Computed values

Calculations on a (100)-oriented film of Cu2SrAs2 (thickness t ≈ 11 Å (ordered-cell indices)) with TASK yield an average DOS within approximately ±0.2 eV of the Fermi level of 0.297 states/eV per atom.

Calculations on NiCaSi2(11-20) surface [P63/mmc] (5.8 Å thin film) with PBEsol (remark: doubtful) yield an average DOS within approximately ±0.2 eV of the Fermi level of 0.613 states/eV per atom.

Calculations on the (110) surface of NbMoPd4 [Pmmm] (4.5 Å film) with PBEsol yield an average DOS within approximately ±0.2 eV of the Fermi level of 0.868 states/eV per atom.

Calculations on AlFe2(001) surface [I41/amd] (5.6 Å thin film) with LDA yield an average DOS within approximately ±0.2 eV of the Fermi level of 0.859 states/eV per atom, a spin polarisation of the electronic states near the Fermi level of -40.56 % and a highest spin magnetic moment among all atomic sites of 2.307 μB.

With PBEsol, we obtain for Cu3Pt [P63/mmc] an average DOS within approximately ±0.2 eV of the Fermi level of 0.369 states/eV per atom.

With r²SCAN, we obtain for SnCuCa(100) surface [P4/nmm] (8.9 Å thin film) an average DOS within approximately ±0.2 eV of the Fermi level of 0.633 states/eV per atom.

With r²SCAN, we obtain for ZnSr2GeN(010) surface [P21/m] (5.6 Å thin film) an average DOS within approximately ±0.2 eV of the Fermi level of 0.277 states/eV per atom.

With HSE06, we obtain for the (110) surface of Pt5Al [P4/mmm] (9.8 Å film) an average DOS within approximately ±0.2 eV of the Fermi level of 0.574 states/eV per atom.

Calculations on SnZnRhRu [F-43m] with r²SCAN yield an average DOS within approximately ±0.2 eV of the Fermi level of 0.285 states/eV per atom and a ⟨vF⟩ of 7.939 10⁵ m/s.

Calculations on Cu2RhTi [I4/mmm] with r²SCAN yield an average DOS within approximately ±0.2 eV of the Fermi level of 0.404 states/eV per atom and a ⟨vF⟩ of 4.019 10⁵ m/s.

Calculations on SnGaAg2Sr(010) surface [Imm2] (9.0 Å thin film) with PBEsol yield an average DOS within approximately ±0.2 eV of the Fermi level of 0.609 states/eV per atom.

With PBEsol, we obtain for Ag5HfMg4(101) surface [P4/mmm] (12.5 Å thin film) an average DOS within approximately ±0.2 eV of the Fermi level of 0.462 states/eV per atom.